First-principles data

| Crystal | Symmetry | Theory | Energy of formation [eV/atom] |
|---|---|---|---|
| Y2O2Te | I4/mmm, tetragonal | r2SCAN+rVV10 | -3.30 |